Computed values

Calculations on orthorhombic NbW2CN2 (Amm2) with r²SCAN yield an E_form of -0.50 eV per atom.